DFT results

* C16H15NO (space group P1): r2SCAN+rVV10 occupation n_2p per C atom 2.8, occupied C 2p band center relative to the valence band maximum -4.67 eV, occupation n_1s per H atom 0.7, occupied H 1s band center relative to the valence band maximum -5.40 eV, occupation n_2p per O atom 4.7, occupied O 2p band center relative to the valence band maximum -2.99 eV